First-principles data

Task: estimate the HSE06 result for CoAl2SeO8 (space group Cmmm) (on the lattice of CoAl2TeO8).
Answer: maximum spin magnetic moment on a single atom 0.911 μ_B